Relaxed structures from a DFT study of these cases:
- C on O's site with added H near the interface of amorphous Al2O3 on amorphous InGaZn4O7
- C on O's site near the interface of amorphous Al2O3 on amorphous InGaZn4O7

They can include metastable forms and reference structures, such as a clean host or a free molecule. Learned potentials proposed many of the starting structures, and made any amorphous part.

A periodic cell (Al52CGa11In11O154Zn44, charge +3, net moment 1 μB), relaxed in r2SCAN:
273
Lattice="11 0 0 0 11 0 0 0 25.5228" pbc="T T T"
Al 3.609 1.293 0.023
O 2.175 0.258 0.051
Zn 0.532 1.272 0.091
Zn 3.573 4.276 0.09
Zn 2.515 6.754 0.059
O 5.509 3.839 0.166
O 8.594 7.739 0.226
Al 10.659 4.564 0.318
Zn 5.081 8.645 0.365
Ga 6.637 0.437 0.487
Zn 10.556 7.865 0.51
In 7.509 5.794 0.632
O 7.011 9.679 0.628
O 3.18 8.732 0.751
Zn 8.648 2.195 1.379
O 2.988 5.558 1.437
O 5.949 7.213 1.398
O 3.951 1.816 1.69
O 10.446 1.454 1.79
O 7.766 3.809 2.004
O 6.84 1.276 2.119
O 10.829 4.414 2.123
In 5.716 3.115 2.228
In 7.739 8.368 2.167
Zn 4.482 6.446 2.342
O 0.735 7.607 2.297
Zn 1.304 5.73 2.463
O 8.367 6.416 2.537
Zn 2.337 8.787 2.516
Zn 10.703 10.786 2.711
Ga 3.019 0.879 2.982
Zn 0.352 2.682 3.113
O 9.534 9.256 3.13
O 1.66 10.566 3.071
O 4.928 4.806 3.293
In 8.995 4.689 3.465
O 3.803 7.851 3.596
O 6.968 9.51 3.741
Zn 6.286 0.522 3.788
O 2.16 2.338 3.813
O 4.353 10.882 3.815
Zn 10.592 7.731 3.884
Zn 5.149 9.033 4.321
O 5.271 2.371 4.445
O 1.944 5.448 4.383
In 3.427 3.831 4.607
Ga 8.655 10.138 4.588
O 10.292 0.217 4.737
O 10.246 3.294 4.683
Zn 5.868 5.679 4.756
O 9.863 6.195 4.944
Zn 2.633 7.233 4.986
O 7.581 4.604 5.127
Zn 1.057 10.369 5.09
O 0.963 8.379 5.209
O 7.626 0.527 5.313
Zn 4.281 0.779 5.555
In 0.384 4.79 5.679
O 6.735 7.117 5.699
Zn 9.525 1.687 5.853
O 4.71 4.651 6.019
Ga 8.288 6.147 6.04
In 6.458 3.09 6.15
O 2.473 0.143 6.247
O 8.847 9.004 6.191
O 5.218 9.63 6.176
O 1.918 3.607 6.613
O 3.059 7.807 6.844
Zn 6.668 10.873 6.919
O 5.367 1.414 7.049
Zn 1.691 1.686 7.073
O 8.23 2.371 7.199
Zn 6.069 8.156 7.209
Zn 3.565 9.714 7.2
In 0.996 7.9 7.312
C 9.495 9.047 7.27
O 10.674 9.62 7.319
O 10.816 1.591 7.524
O 0.434 5.935 7.451
Zn 4.683 4.965 7.879
O 6.275 4.008 8.196
O 6.827 9.614 8.431
Zn 9.754 2.902 8.543
Ga 1.957 4.029 8.456
O 5.413 6.84 8.558
Zn 4.286 1.346 8.66
Zn 3.487 7.132 8.655
Zn 10.936 0.198 8.803
Zn 7.107 2.355 8.832
O 2.634 2.297 8.898
O 3.961 10.415 8.942
Zn 10.293 5.637 9.015
O 3.209 5.21 9.111
Zn 7.165 5.498 9.071
O 8.794 4.505 9.322
O 1.953 8.108 9.307
In 8.564 8.671 9.29
O 0.411 3.957 9.43
O 9.579 10.373 9.898
O 5.781 1.468 9.961
O 10.317 7.287 10.032
Zn 5.712 10.269 10.077
O 8.644 2.111 10.157
O 1.182 0.155 10.264
O 7.584 7.089 10.278
Zn 5.672 7.36 10.497
In 2.808 9.773 10.626
Ga 0.997 7.397 10.781
Ga 8.518 0.485 11.005
In 2.208 1.876 11.001
Ga 8.49 3.743 11.165
Zn 3.512 5.199 11.25
O 4.634 8.826 11.162
O 6.657 4.056 11.268
O 7.201 10.287 11.335
Ga 5.489 2.588 11.391
Zn 0.481 4.458 11.398
O 3.79 3.302 11.558
O 1.718 5.918 11.586
Zn 10.835 10.19 11.552
O 3.55 0.418 11.738
O 9.668 5.054 11.815
Zn 8.962 6.969 11.75
O 1.227 8.86 11.868
O 5 6.217 11.971
O 0.723 2.73 12.19
O 9.698 0.48 12.406
O 9.464 8.658 12.59
Zn 6.499 5.352 12.826
O 8.444 2.763 12.891
Zn 4.729 7.928 13.001
O 5.717 1.669 13.067
Zn 7.813 9.598 13.077
Ga 10.177 2.105 13.24
Al 4.194 0.603 13.353
O 8.044 6.293 13.602
Zn 0.101 8.533 13.619
Zn 9.724 5.356 13.815
O 3.021 7.612 13.905
Zn 4.295 3.367 14.02
Ga 7.11 2.469 14.139
O 6.368 8.36 14.079
O 3.24 1.742 14.185
Zn 1.596 2.715 14.18
O 2.676 4.503 14.237
O 6.158 4.113 14.329
O 0.316 6.673 14.268
O 4.266 10.049 14.263
O 10.485 3.758 14.417
Al 2.122 6.18 14.361
O 0.233 1.317 14.466
O 7.213 10.683 14.587
O 1.232 9.686 14.712
Al 2.868 9.053 14.928
Al 7.577 7.349 14.999
Al 5.798 9.801 15.257
Al 0.349 0 15.535
O 7.807 1.923 15.756
O 9.106 7.789 15.847
O 9.695 10.424 15.925
Al 8.125 0.212 15.976
O 4.29 5.675 16.018
O 4.569 3.233 16.141
Al 10.749 3.765 16.143
Al 5.884 4.802 16.075
O 1.823 6.073 16.15
Al 0.134 6.765 16.115
Al 2.992 4.348 16.223
O 6.75 6.407 16.195
O 1.492 3.243 16.275
O 5.327 0.163 16.544
O 10.115 5.412 16.612
O 3.187 8.575 16.562
O 6.444 8.923 16.678
O 0.922 0.481 17.046
O 7.394 4.175 16.971
Al 9.724 8.995 16.98
Al 4.824 1.777 17.117
O 0.345 8.268 17.063
O 9.839 2.85 17.267
Al 3.469 6.425 17.465
Al 1.589 1.955 17.555
Al 7.942 2.535 17.55
Al 8.566 5.349 17.577
O 7.734 0.067 17.721
Al 6.399 7.461 17.787
Al 1.95 8.713 17.819
O 3.272 1.532 17.945
O 3.076 4.676 17.986
Al 6.086 10.259 17.982
O 6.146 2.357 18.199
O 5.013 6.527 18.431
O 7.766 6.595 18.549
O 2.418 7.237 18.621
O 9.451 9.442 18.674
O 1.072 2.905 18.946
O 2.217 10.057 18.882
O 5.932 8.814 19.048
O 8.757 1.917 19.134
Al 10.183 3.064 19.141
O 9.163 4.572 19.118
O 5.096 0.153 19.327
Al 8.932 0.154 19.261
Al 3.33 0.364 19.289
Al 2.493 4.143 19.541
Al 5.729 3.084 19.736
O 3.924 3.057 20.139
O 6.438 4.682 20.063
O 1.113 5.285 20.058
Al 5.174 5.918 20.088
Al 9.975 8.506 20.071
Al 8.156 5.619 20.163
O 0.702 8.407 20.162
O 10.662 0.254 20.278
Al 1.981 6.963 20.324
Al 1.169 10.141 20.44
O 9.304 6.993 20.468
O 3.554 5.55 20.645
Al 5.008 8.633 20.558
O 7.746 10.781 20.562
O 2.433 0.431 20.826
Al 6.104 0.329 20.878
O 10.515 3.036 20.98
O 3.279 8.32 20.972
O 5.916 2.057 21.166
O 5.827 7.155 21.197
Al 0.534 4.393 21.439
Al 10.729 1.426 21.689
O 9.501 9.172 21.664
O 5.266 9.971 21.652
Al 4.28 2.59 21.87
O 8.346 5.537 22.028
O 2.135 3.777 22.072
O 1.797 6.609 22.141
Al 9.002 7.289 22.196
Al 8.391 10.467 22.24
O 0.936 10.047 22.39
O 9.217 1.113 22.534
Al 3.261 5.323 22.51
Al 2.339 0.297 22.604
Al 2.933 8.07 22.727
O 3.956 1.126 22.813
O 4.683 4.06 22.828
O 6.814 0.303 22.986
O 1.048 1.587 22.982
O 10.763 4.827 22.993
O 7.619 7.903 23.048
Al 5.946 7.221 23.093
O 4.17 6.835 23.187
Al 8.929 4.57 23.338
O 10.392 7.484 23.306
O 7.532 3.366 23.407
Al 10.592 9.295 23.403
Al 5.059 10.531 23.384
Al 7.872 1.645 23.537
O 3.24 9.824 23.504
Al 0.755 6.359 23.657
Al 1.62 3.243 23.777
O 8.948 9.938 23.918
Al 6.018 4.195 23.992
O 2.298 5.096 24.132
O 5.75 8.867 24.098
O 6.482 5.863 24.221
O 1.877 7.866 24.192
Al 7.72 8.853 24.592
O 2.979 2.685 24.772
Al 2.095 9.524 25.019
O 5.035 0.351 25.098
O 0.366 3.136 25.102
O 9.054 4.745 25.116
O 0.274 9.526 25.139
O 7.991 1.424 25.262
O 0.38 6.133 25.481

A periodic cell (Al52CGa11In11O154Zn44, charge +2), relaxed in r2SCAN:
273
Lattice="11 0 0 0 11 0 0 0 25.5228" pbc="T T T"
Al 3.62 1.312 0.035
Zn 3.582 4.35 0.067
Zn 0.548 1.307 0.183
O 5.571 3.935 0.152
Zn 2.377 6.841 0.202
Al 10.644 4.582 0.317
O 8.554 7.618 0.35
Zn 5.065 8.611 0.35
Ga 6.663 0.45 0.505
In 7.336 5.686 0.519
Zn 10.566 7.882 0.52
O 7.025 9.676 0.639
O 3.189 8.767 0.754
Zn 8.633 2.293 1.385
O 2.972 5.569 1.444
O 5.955 7.138 1.36
O 3.974 1.835 1.694
O 10.418 1.516 1.828
O 7.749 4.009 1.994
O 6.891 1.369 2.106
O 10.762 4.488 2.123
O 0.811 7.614 2.206
In 7.701 8.38 2.205
In 5.674 3.146 2.269
Zn 4.449 6.476 2.383
Zn 1.312 5.719 2.553
Zn 2.387 8.867 2.57
Zn 10.785 10.847 2.796
Ga 3.05 0.908 3.044
O 1.7 10.63 2.99
Zn 0.334 2.731 3.149
O 9.565 9.298 3.084
O 4.857 4.811 3.305
O 8.018 6.703 3.375
In 8.988 4.745 3.534
O 3.804 7.887 3.608
O 2.166 2.424 3.749
O 6.988 9.597 3.743
Zn 6.323 0.57 3.783
Zn 10.704 7.806 3.822
O 4.432 10.91 3.765
O 5.392 2.426 4.437
O 1.976 5.469 4.42
Zn 5.215 8.984 4.462
Ga 8.679 10.191 4.546
O 10.222 3.31 4.702
In 3.393 3.835 4.672
O 10.316 0.233 4.771
Zn 5.729 5.709 4.788
O 10.061 6.184 4.765
Zn 2.64 7.285 5.04
O 7.564 4.862 5.228
O 0.968 8.4 5.173
O 7.664 0.548 5.331
Ga 8.116 6.737 5.305
Zn 0.973 10.377 5.44
O 6.27 7.37 5.545
Zn 4.429 0.777 5.563
In 0.365 4.848 5.721
Zn 9.525 1.702 5.886
O 2.584 0.447 6.056
O 4.693 4.609 6.084
In 6.511 3.223 6.171
O 5.043 9.813 6.247
O 9.014 9.212 6.253
O 1.895 3.698 6.668
C 8.784 8.08 6.728
O 3.013 7.801 6.895
Zn 6.679 10.902 6.928
Zn 1.653 1.75 7.044
O 5.474 1.509 7.094
O 8.236 2.452 7.177
Zn 5.775 8.257 7.249
Zn 3.218 9.852 7.214
In 0.9 7.929 7.371
O 0.294 5.999 7.487
O 0.965 9.926 7.463
O 10.806 1.641 7.556
Zn 4.706 5.008 7.938
O 6.28 4.037 8.274
O 6.846 9.604 8.392
Zn 9.742 2.899 8.547
Ga 2 4.005 8.524
Zn 4.286 1.317 8.619
O 5.376 6.872 8.578
Zn 0.065 0.07 8.706
Zn 3.454 7.125 8.676
Zn 7.066 2.307 8.78
O 2.642 2.27 8.904
O 3.946 10.405 8.947
In 8.607 8.518 9.039
Zn 10.349 5.618 9.14
O 3.229 5.191 9.207
O 8.844 4.479 9.342
Zn 7.139 5.39 9.305
O 2.012 7.988 9.518
O 0.498 4 9.552
O 9.584 10.235 9.72
O 5.763 1.446 9.957
O 8.623 2.061 10.104
Zn 5.71 10.262 10.053
O 10.38 7.238 10.184
O 1.166 0.141 10.325
O 7.6 7.063 10.268
Zn 5.694 7.407 10.487
In 2.8 9.751 10.634
Ga 8.554 0.383 10.849
In 2.209 1.841 10.999
Ga 1.053 7.347 10.971
Ga 8.52 3.665 11.166
O 4.657 8.845 11.188
O 6.682 4.024 11.257
Zn 3.539 5.163 11.287
O 7.182 10.313 11.319
Ga 5.497 2.546 11.392
Zn 0.505 4.447 11.507
Zn 10.82 10.117 11.473
O 3.802 3.265 11.587
Zn 8.971 6.991 11.748
O 3.543 0.396 11.77
O 9.664 5.004 11.827
O 1.759 5.899 11.949
O 5.026 6.212 11.947
O 1.226 8.868 11.975
O 0.752 2.694 12.225
O 9.71 0.457 12.275
O 9.432 8.683 12.613
Zn 6.502 5.33 12.81
O 8.452 2.709 12.89
Zn 4.729 7.914 12.992
Zn 7.788 9.632 13.041
O 5.699 1.654 13.092
Ga 10.183 2.032 13.191
Al 4.173 0.569 13.381
O 8.031 6.292 13.578
Zn 0.04 8.596 13.665
Zn 9.678 5.316 13.81
O 3.018 7.579 13.875
Zn 4.304 3.318 14.019
Ga 7.117 2.442 14.138
Al 2.026 6.129 14.077
O 6.362 8.361 14.076
Zn 1.599 2.663 14.183
O 2.699 4.466 14.194
O 0.232 6.687 14.203
O 3.244 1.691 14.263
O 6.184 4.096 14.317
O 4.249 10.011 14.295
O 0.214 1.257 14.44
O 10.479 3.729 14.398
O 7.216 10.68 14.593
O 1.239 9.644 14.8
Al 2.869 8.97 14.94
Al 7.577 7.347 14.97
Al 5.799 9.791 15.246
Al 0.357 10.99 15.562
O 7.808 1.909 15.766
O 9.081 7.811 15.828
Al 8.129 0.199 15.984
O 4.324 5.707 15.987
O 1.81 6.04 15.983
Al 0.158 6.742 16.048
O 9.702 10.418 15.951
O 4.583 3.262 16.131
Al 10.745 3.77 16.117
Al 2.957 4.442 16.136
Al 5.883 4.796 16.055
O 1.488 3.255 16.241
O 6.796 6.393 16.196
O 5.325 0.169 16.539
O 10.106 5.42 16.578
O 3.191 8.459 16.582
O 6.41 8.918 16.676
O 7.388 4.168 16.97
Al 9.722 8.97 16.98
O 0.909 0.516 17.063
Al 4.824 1.795 17.087
O 0.335 8.221 17.059
O 9.841 2.86 17.252
Al 3.497 6.498 17.4
Al 1.606 1.989 17.524
Al 7.944 2.541 17.541
Al 8.554 5.363 17.539
O 7.729 0.043 17.728
Al 6.414 7.464 17.777
Al 1.926 8.677 17.824
O 3.277 1.535 17.926
O 3.051 4.732 17.915
Al 6.076 10.258 17.969
O 6.146 2.345 18.195
O 5.017 6.552 18.415
O 7.774 6.6 18.545
O 2.406 7.208 18.613
O 9.459 9.435 18.675
O 1.08 2.932 18.918
O 2.211 10.044 18.857
O 8.767 1.909 19.116
Al 10.187 3.068 19.113
O 9.168 4.576 19.092
O 5.958 8.821 19.051
O 5.079 0.132 19.324
Al 8.927 0.146 19.255
Al 3.318 0.359 19.259
Al 2.489 4.177 19.463
Al 5.716 3.092 19.719
O 6.436 4.688 20.05
O 3.908 3.089 20.087
O 1.121 5.278 20.066
Al 8.169 5.62 20.14
Al 5.179 5.933 20.065
Al 9.981 8.513 20.078
O 0.709 8.405 20.161
O 10.667 0.237 20.279
Al 1.998 6.954 20.32
Al 1.179 10.135 20.432
O 9.304 7.002 20.463
Al 5.016 8.65 20.547
O 3.558 5.575 20.626
O 7.749 10.794 20.575
O 2.44 0.424 20.813
Al 6.096 0.336 20.858
O 10.522 3.013 20.959
O 3.287 8.336 20.963
O 5.869 2.056 21.146
O 5.846 7.169 21.175
Al 0.565 4.347 21.428
Al 10.737 1.409 21.687
O 9.499 9.168 21.678
O 5.291 9.973 21.661
Al 4.202 2.601 21.827
O 8.374 5.516 22.004
O 2.175 3.748 22.066
O 1.811 6.619 22.133
Al 9.016 7.27 22.195
Al 8.383 10.455 22.26
O 0.942 10.048 22.392
Al 3.268 5.333 22.494
Al 2.34 0.3 22.606
O 9.239 1.084 22.557
Al 2.945 8.073 22.726
O 3.948 1.136 22.805
O 4.671 4.054 22.783
O 6.828 0.306 23.008
O 1.057 1.601 22.968
O 10.788 4.793 22.98
Al 5.949 7.226 23.053
O 7.645 7.86 23.084
O 4.184 6.84 23.152
Al 8.953 4.548 23.311
O 10.409 7.468 23.297
O 7.543 3.346 23.372
Al 10.597 9.283 23.402
Al 5.07 10.546 23.389
O 3.259 9.823 23.497
Al 7.894 1.634 23.55
Al 0.788 6.348 23.651
Al 1.64 3.251 23.791
Al 6.011 4.162 23.912
O 8.94 9.893 23.948
O 2.291 5.098 24.11
O 6.467 5.831 24.106
O 5.772 8.857 24.103
O 1.901 7.862 24.199
Al 7.72 8.804 24.63
O 3.025 2.724 24.78
Al 2.102 9.539 25.01
O 5.057 0.372 25.104
O 0.391 3.155 25.129
O 9.035 4.737 25.095
O 0.278 9.51 25.13
O 8.014 1.451 25.276
O 2.173 0.292 25.501
O 0.358 6.141 25.453

A periodic cell (Al52CGa11In11O154Zn44, charge +1, net moment 1 μB), relaxed in r2SCAN:
273
Lattice="11 0 0 0 11 0 0 0 25.5228" pbc="T T T"
Al 3.587 1.316 0.048
Zn 3.562 4.315 0.103
Zn 2.436 6.821 0.119
Zn 0.521 1.306 0.212
O 5.497 3.836 0.152
O 8.558 7.77 0.194
Al 10.655 4.584 0.33
Zn 5.057 8.64 0.381
Ga 6.618 0.478 0.48
Zn 10.515 7.878 0.526
In 7.523 5.821 0.648
O 6.981 9.715 0.621
O 3.15 8.776 0.737
Zn 8.614 2.255 1.413
O 2.976 5.602 1.431
O 5.949 7.203 1.405
O 3.924 1.823 1.708
O 10.405 1.503 1.854
O 7.732 3.892 2.039
O 6.835 1.324 2.107
O 10.813 4.459 2.125
O 0.689 7.623 2.23
In 7.712 8.413 2.173
In 5.669 3.135 2.258
Zn 4.454 6.497 2.41
Zn 1.301 5.759 2.497
O 8.545 6.516 2.49
Zn 2.242 8.87 2.512
Zn 10.691 10.87 2.884
Ga 3.007 0.92 3.067
Zn 0.344 2.769 3.135
O 9.479 9.333 3.124
O 1.641 10.641 3.074
O 4.855 4.802 3.28
In 8.956 4.785 3.525
O 3.661 7.92 3.553
Zn 6.359 0.425 3.725
O 2.152 2.442 3.783
Zn 10.495 7.722 3.804
O 6.891 9.439 3.78
O 4.419 10.917 3.755
O 1.918 5.469 4.388
Zn 5.035 9.041 4.354
O 5.29 2.448 4.481
O 10.206 3.343 4.703
In 3.423 3.883 4.666
Zn 5.752 5.838 4.743
Ga 8.669 10.02 4.737
O 10.289 0.176 4.876
O 9.854 6.179 5.029
Zn 2.544 7.287 4.999
O 7.447 4.884 5.122
O 0.824 8.383 5.109
O 7.633 0.508 5.275
Zn 1.035 10.374 5.356
Zn 4.445 0.868 5.518
In 0.397 4.826 5.723
Zn 9.524 1.698 5.867
O 2.634 0.464 6.011
O 4.73 4.747 6.076
In 6.461 3.224 6.152
O 7.629 7.876 6.215
O 5.085 9.712 6.211
C 8.628 8.68 6.277
Ga 8.476 5.931 6.387
O 1.961 3.695 6.654
O 2.896 7.827 6.826
Zn 6.682 10.947 6.889
Zn 1.683 1.757 6.99
O 5.474 1.504 7.105
O 8.236 2.462 7.141
In 0.734 7.994 7.248
Zn 3.207 9.836 7.183
O 9.407 8.622 7.3
Zn 5.817 8.396 7.38
O 1.099 9.963 7.438
O 0.449 5.986 7.498
O 10.846 1.67 7.554
Zn 4.802 5.055 7.967
O 6.362 4.064 8.247
O 6.911 9.742 8.423
Ga 2.059 4.013 8.509
O 5.323 6.955 8.497
Zn 3.345 7.086 8.531
Zn 4.294 1.284 8.62
Zn 9.764 2.867 8.559
Zn 7.598 5.554 8.637
Zn 0.184 0.085 8.672
Zn 7.072 2.339 8.795
O 2.683 2.276 8.907
O 3.996 10.373 8.912
Zn 10.415 5.618 9.102
O 3.289 5.194 9.207
O 8.944 4.412 9.426
In 8.511 8.758 9.424
O 0.583 4.025 9.572
O 2.071 7.997 9.573
O 9.734 10.352 9.772
O 5.782 1.416 9.979
O 8.603 2.056 10.122
Zn 5.736 10.293 10.082
O 7.632 7.022 10.157
O 10.389 7.249 10.159
O 1.266 0.154 10.316
Zn 5.699 7.273 10.419
In 2.878 9.72 10.616
Ga 8.638 0.427 10.908
In 2.256 1.858 11.004
Ga 1.055 7.368 10.969
Ga 8.489 3.696 11.168
O 4.767 8.829 11.16
O 7.381 10.129 11.188
O 6.667 3.96 11.349
Zn 3.532 5.161 11.266
Ga 5.503 2.517 11.415
Zn 0.509 4.447 11.508
Zn 10.957 10.225 11.507
O 3.816 3.264 11.626
Zn 8.981 6.916 11.712
O 3.594 0.38 11.766
O 9.673 5.003 11.868
O 5.02 6.201 11.936
O 1.756 5.911 11.971
O 1.245 8.88 11.996
O 0.77 2.689 12.231
O 9.75 0.443 12.357
O 9.422 8.609 12.599
Zn 6.491 5.311 12.804
O 8.474 2.691 12.895
Zn 4.745 7.911 12.957
O 5.734 1.598 13.1
Zn 7.814 9.579 13.05
Ga 10.206 2.066 13.229
Al 4.193 0.556 13.388
O 8.009 6.266 13.592
Zn 0.031 8.588 13.646
Zn 9.678 5.335 13.836
O 3.039 7.571 13.869
Zn 4.31 3.325 14.01
Ga 7.128 2.441 14.13
Al 2.033 6.126 14.052
O 6.359 8.351 14.076
Zn 1.627 2.665 14.186
O 2.705 4.463 14.198
O 0.241 6.688 14.218
O 3.267 1.689 14.256
O 6.179 4.08 14.328
O 4.253 10.003 14.3
O 10.486 3.741 14.409
O 0.243 1.274 14.468
O 7.233 10.651 14.581
O 1.241 9.637 14.792
Al 2.872 8.959 14.933
Al 7.565 7.332 14.972
Al 5.803 9.781 15.246
Al 0.37 10.985 15.565
O 7.816 1.9 15.759
O 9.056 7.819 15.826
O 9.713 10.417 15.944
Al 8.135 0.19 15.974
O 4.332 5.702 15.994
O 1.829 6.035 15.985
O 4.579 3.259 16.136
Al 10.761 3.776 16.125
Al 2.966 4.438 16.141
Al 5.886 4.788 16.059
Al 0.189 6.734 16.056
O 1.499 3.254 16.246
O 6.79 6.388 16.207
O 5.336 0.171 16.532
O 10.117 5.428 16.586
O 3.187 8.457 16.579
O 6.393 8.913 16.683
O 7.4 4.165 16.961
Al 9.72 8.966 16.97
O 0.916 0.51 17.07
Al 4.827 1.792 17.087
O 0.335 8.219 17.053
O 9.849 2.865 17.25
Al 3.497 6.493 17.403
Al 1.61 1.987 17.529
Al 7.952 2.539 17.532
Al 8.556 5.368 17.543
O 7.733 0.035 17.716
Al 6.409 7.463 17.785
Al 1.926 8.675 17.825
O 3.281 1.533 17.927
O 3.056 4.728 17.923
Al 6.078 10.259 17.975
O 6.152 2.349 18.186
O 5.012 6.553 18.424
O 7.773 6.603 18.549
O 2.402 7.204 18.609
O 9.459 9.431 18.664
O 1.083 2.933 18.916
O 2.217 10.042 18.852
O 8.768 1.911 19.103
Al 10.189 3.073 19.112
O 9.161 4.577 19.092
O 5.958 8.822 19.059
Al 8.929 0.147 19.246
O 5.084 0.144 19.32
Al 3.321 0.356 19.26
Al 2.492 4.18 19.477
Al 5.72 3.095 19.711
O 6.435 4.691 20.039
O 3.917 3.095 20.098
O 1.113 5.284 20.054
Al 8.162 5.62 20.148
Al 5.171 5.929 20.075
O 0.707 8.409 20.143
Al 9.979 8.503 20.064
O 10.655 0.254 20.259
Al 1.996 6.953 20.319
Al 1.163 10.144 20.424
O 9.312 6.991 20.462
O 3.548 5.572 20.629
Al 5.018 8.642 20.557
O 7.736 10.803 20.55
O 2.425 0.428 20.796
Al 6.09 0.346 20.873
O 10.523 3.031 20.946
O 3.284 8.33 20.958
O 5.889 2.074 21.142
O 5.828 7.157 21.189
Al 0.553 4.372 21.429
O 9.486 9.182 21.643
Al 10.725 1.427 21.674
O 5.271 9.979 21.653
Al 4.242 2.626 21.844
O 8.34 5.543 22.017
O 2.16 3.77 22.068
O 1.799 6.617 22.128
Al 8.988 7.298 22.185
Al 8.381 10.481 22.227
O 0.918 10.066 22.369
O 9.21 1.127 22.518
Al 3.26 5.333 22.51
Al 2.326 0.318 22.588
Al 2.935 8.079 22.719
O 3.942 1.146 22.772
O 4.689 4.083 22.806
O 1.044 1.613 22.944
O 6.807 0.326 22.979
O 10.763 4.815 22.971
O 7.604 7.926 23.026
Al 5.943 7.224 23.092
O 4.171 6.844 23.168
Al 8.925 4.581 23.335
O 10.389 7.487 23.273
O 7.529 3.375 23.394
Al 10.581 9.3 23.398
Al 5.042 10.554 23.381
Al 7.875 1.658 23.543
O 3.23 9.842 23.479
Al 0.758 6.364 23.646
Al 1.618 3.251 23.786
O 8.931 9.951 23.898
Al 6.011 4.203 23.994
O 2.281 5.106 24.117
O 5.735 8.877 24.102
O 6.487 5.871 24.212
O 1.877 7.878 24.173
Al 7.689 8.88 24.58
O 2.988 2.711 24.77
Al 2.072 9.548 24.999
O 5.016 0.39 25.08
O 0.367 3.147 25.118
O 9.05 4.751 25.112
O 0.257 9.52 25.112
O 7.994 1.455 25.268
O 0.356 6.149 25.448
O 2.143 0.292 25.516
